First-principles data

According to DFT-LDA, Sr2TiMnO6 (Fm-3m) (+1.8% shear strain between [001] and [110]) (remark: doubtful: the result may have an error that comes from the set-up or the analysis) has a me* of 0.51 m_0.

According to DFT (PBE), orthorhombic CaMgF4 (Cmc2_1) (16 GPa) has a longest Mg–X distance (X = first-shell neighbor) of 1.956 Å and a relative volume change of -15.77 %.

At the hybrid DFT (HSE06) level, a freestanding sheet of ordered Cd0.5Zn0.5F2 shows a calculated band-gap energy of 6.19 eV.

At the PBE+D3(BJ) level, monoclinic ordered Ga0.25Al0.75As0.25Sb0.75 (Cm) shows a hole eff. mass (directional harmonic avg.) of 0.138 m_0.

According to DFT (r2SCAN), rhombohedral NaAsSe2 (R-3m) has a me* of 0.17 m_0.

At the MACE-MPA-0 (machine-learned potential) level, tetragonal DyNbO4 (I4_1/amd) shows a ΔEf of -3.21 eV per atom.

At the PET-OMat-S (machine-learned potential) level, In3P2Sb (P3m1) shows a lowest Γ-point phonon frequency excluding acoustic modes (imaginary reported as negative) of 25.86 cm^-1.

At the HSE06@PBE level, monoclinic BaPO3 (P2_1/c) (under uniaxial strain of -1.5% in the [100] direction) shows a calculated minimum direct band gap of 6.665 eV.

According to hybrid DFT (HSE06), Hf3ZrO8 (Amm2) has a calculated minimum direct band gap of 6.183 eV.

According to DFT (r2SCAN), SrSnTi2O6 (Amm2) has an atomic volume of 12.4 Å3/atom.

At the DFT (PBEsol) level, tetragonal Fe3O4 (I4_1md) shows a ΔEf of -1.24 eV per atom. As measured, Fe3O4 (cubic, Fd-3m) has a formation enthalpy of -1118 kJ/mol.

At the PET-OMat-S (machine-learned potential) level, orthorhombic Cd2GaTaBi4 (Pmm2) shows an atomic volume of 36.8 Å3/atom.

According to DFT (r2SCAN), B2 LaZn (remark: without LO-TO splitting) has a top zone-centre optical mode of 117 cm^-1.

According to MS2, hexagonal VNbC2 (P-6m2) has a ΔEf of -0.35 eV per atom.

According to SevenNet-l3i5 (machine-learned potential), tetragonal NaLaIrO4 (I4mm) has a lowest Γ-point phonon frequency excluding acoustic modes (imaginary reported as negative) of 54.00 cm^-1.

According to DFT (r2SCAN), trigonal ordered W0.75Mo0.25Fe2 (P3m1) has an electronic density of states near the Fermi level (within about 0.4 eV) of 0.855 states/eV per atom, a spin polarisation near the Fermi level of -7.39 % and a maximum site-projected spin moment of 2.559 Bohr magnetons.